Within DFT-r2SCAN, CdNa2SnTe4 (I-4) is found to have a cell volume per atom of 38.4 Å³ per atom.